Computed values

HfWTi2C4 in C2/m, +1.8% shear strain between [100] and [010]
functional: GGA-PBE
density of states within about 0.2 eV of the Fermi level: 0.304 states/eV per atom
energy relative to the unstrained cell: 2.404 meV/atom
shear stress: 3.973 GPa

IrCoSi2 in Pmn21
functional: GGA-PBEsol
density of states within about 0.2 eV of the Fermi level: 0.389 states/eV per atom

NiPdGe in P-62m
functional: GGA-PBE
density of states within about 0.2 eV of the Fermi level: 0.317 states/eV per atom

ordered Zn3Sn0.5Ge0.5 in Pmm2
functional: r²SCAN
density of states within about 0.2 eV of the Fermi level: 0.312 states/eV per atom

rocksalt tantalum(IV) carbide in Fm-3m
functional: r²SCAN
density of states within about 0.2 eV of the Fermi level: 0.321 states/eV per atom
mean Fermi velocity: 9.392 10⁵ m/s

ordered Hf0.5Ti0.5Ge in Amm2, +2% biaxial strain in the (001) plane
functional: GGA-PBEsol
density of states within about 0.2 eV of the Fermi level: 0.492 states/eV per atom
energy relative to the unstrained cell: 9.408 meV/atom
mean in-plane stress, positive in tension: 4.235 GPa

YAg2 in I4/mmm, +2.25% shear strain between [110] and [001]
functional: AM05
density of states within about 0.2 eV of the Fermi level: 0.428 states/eV per atom
mean Fermi velocity: 5.573 10⁵ m/s

TaTiW5Mo in R3m
functional: optB86b-vdW
density of states within about 0.2 eV of the Fermi level: 0.559 states/eV per atom

ReSTe in P-6m2
functional: GGA-PBEsol
density of states within about 0.2 eV of the Fermi level: 0.867 states/eV per atom

Zr4WC5 in R-3m, +2% biaxial strain in the (0001) plane, other dimensions held
functional: vdW-DF-C09
density of states within about 0.2 eV of the Fermi level: 0.247 states/eV per atom
energy relative to the unstrained cell: 19.06 meV/atom
mean in-plane stress, positive in tension: 11.69 GPa

NaLaRu2O6 in I-42m, +1.6% biaxial strain in the (001) plane, other dimensions held
functional: GGA-PBE
remark: doubtful
density of states within about 0.2 eV of the Fermi level: 0.431 states/eV per atom
spin polarisation near the Fermi level: -57.62 %

NbSiO4 in Cmmm
functional: r2SCAN+D3(BJ)-ATM
density of states within about 0.2 eV of the Fermi level: 0.188 states/eV per atom
shear modulus (Hill average): 171.3 GPa
Young's modulus (Hill average): 430.4 GPa